compound & case & method & remark & etch product desorption energy [eV] \\
\hline
CuCl (110) surface & reaction Cu(SMe2)2* + Cl* → Cu vacancy + CuCl(SMe2)2(g) at a top Cu atom (originally bonded to 3 Cl), 1.60 nm² cell & ωB97M-V//r2SCAN+rVV10 & not checked against measurements; the whole slab distorted, so it may not be the real surface & 2.18 \\
defective α-AlF₃(011̄2) surface with one AlF₃ added as an ad-unit & reaction Al(N2H4)2* + 3 F* → AlF3(N2H4)2(g) at the added Al atom (originally bonded to 5 F), 1.92 nm² cell & r2SCAN+rVV10 & not checked against measurements; a state may be metastable & 4.65 \\
fluorinated monoclinic HfO2(-111), with 18.3 F per nm² & reaction HfBr3* + F* → Hf vacancy + HfFBr3(g) at a top Hf atom (originally bonded to 6 F; already out on the surface, 6.3 Å from its lattice site), in a rebuilt form of the surface, 1.31 nm² cell & rev-vdW-DF2//r2SCAN+rVV10 & not checked against measurements; the surface has many rebuilt forms, and lower ones may exist; the surface is metastable, as it has a lower form & 2.09 \\
fluorinated α-Al2O3(0001), with 10.2 F per nm² & reaction Al(OCH3)* + 2 F* → Al vacancy + AlF2(OCH3)(g) at a top Al atom (originally bonded to 3 F and 3 O), in a rebuilt form of the surface, 1.37 nm² cell & rev-vdW-DF2//r2SCAN+rVV10 & not checked against measurements; the surface has many rebuilt forms, and lower ones may exist & 5.03 \\
β-PbF₂(111) slab & reaction Pb(HCOO)* + F* → Pb vacancy + PbF(HCOO)(g) at a top Pb atom (originally bonded to 7 F), 1.35 nm² cell & rev-vdW-DF2//r2SCAN+rVV10 & not checked against measurements; may include a rearrangement of the surface; the vacancy's form may be peculiar to r2SCAN+rVV10 & 2.59 \\
CuCl₂ (001) surface & reaction Cu(tfac)2* → Cu vacancy + Cu(tfac)2(g) (tfac = trifluoroacetylacetonate) at a top Cu atom (originally bonded to 4 Cl), 1.67 nm² cell & r2SCAN+rVV10 & not checked against measurements; a lower magnetic state may exist; a state is an ion pair, not a neutral adsorbed molecule; its electronic state is in doubt & 1.27 \\
HfF₄ (100) surface & reaction Hf(SCH3)4* → Hf vacancy + Hf(SCH3)4(g) at a top Hf atom (originally bonded to 6 F), 1.52 nm² cell & r2SCAN+rVV10 & not checked against measurements; a state may be metastable & 3.88 \\
CaF2(111) & reaction Ca(C2H5)* + F* → Ca vacancy + CaF(C2H5)(g) at a top Ca atom (originally bonded to 7 F), 1.52 nm² cell & rev-vdW-DF2//r2SCAN+rVV10 & not checked against measurements & 5.50 \\